WRu2Zn in P4/mmm by r²SCAN → density 13.28 g/cm³, mean distance to the nearest neighbour 2.636 Å, lattice constant a 3.068 Å, lattice constant c 5.996 Å, mean distance from the Zn site to its 8 nearest neighbours 2.639 Å
Ga4BSb5 in R3m by r²SCAN → volume 26.7 Å³/atom
Li3PTe4 in P-43m by GGA-PBEsol → energy of formation -0.40 eV/atom
Gd2La2O3N in Pm by SevenNet-l3i5 (machine-learned potential) → shear modulus (Hill average) 54.62 GPa, Young's modulus (Hill average) 145.8 GPa, highest zone-centre vibration of the computed cell 386.3 cm⁻¹, Poisson's ratio (Hill average) 0.334, longitudinal speed of sound in a polycrystal 5.107 km/s, transverse speed of sound in a polycrystal 2.548 km/s
Rh3Al in I4/mmm by r²SCAN → volume 13.7 Å³/atom
Mn2CoAl in F-43m, biaxially strained by -1.5% in the (110) plane by GGA-PBEsol (remark: doubtful) → volume 11.0 Å³/atom
ScHfAl in P4/nmm by r2SCAN+rVV10 → energy of formation -0.22 eV/atom
BaPd2Sn2 in C2/m, uniaxially strained by +2.4% along [100], zero transverse strain by r²SCAN → mean distance to the nearest neighbour 2.828 Å, shortest distance from Pd to its first shell of neighbours 2.680 Å, longest distance from Pd to its first shell of neighbours 3.009 Å